formula & symmetry & method & remark & result & lab value \\
\hline
CaF2 & Fm-3m & HSE12s & - & computed band gap 9.9 eV & band gap 12.5 eV \\
Heusler NbCo2Sn & - & DFT (PBEsol) & without LO-TO splitting & highest zone-center phonon 203 cm⁻¹ & - \\